First-principles data

AlB2-type titanium diboride (P6/mmm) by DFT (PBE) → electronic density of states near the Fermi level (within about 0.4 eV) 0.135 states/eV per atom
Zr3V (Fm-3m) by WC → electronic density of states near the Fermi level (within about 0.4 eV) 1.538 states/eV per atom, spin polarization ratio near the Fermi energy -4.88 %, largest local spin magnetic moment μ_spin 1.638 μ_B
PtTe (P42/mmc) by DFT-LDA → electronic density of states near the Fermi level (within about 0.4 eV) 0.215 states/eV per atom
Ag3Ir (Pm-3m) by r2SCAN meta-GGA → electronic density of states near the Fermi level (within about 0.4 eV) 0.696 states/eV per atom
Mo3Au (Fm-3m) by WC → electronic density of states near the Fermi level (within about 0.4 eV) 1.155 states/eV per atom
titanium(III) nitride by LAK → electronic density of states near the Fermi level (within about 0.4 eV) 0.387 states/eV per atom
Pd (Fm-3m) by DFT (PBEsol) (remark: doubtful) → electronic density of states near the Fermi level (within about 0.4 eV) 1.627 states/eV per atom
body-centered cubic vanadium metal by DFT (PBEsol) → electronic density of states near the Fermi level (within about 0.4 eV) 1.574 states/eV per atom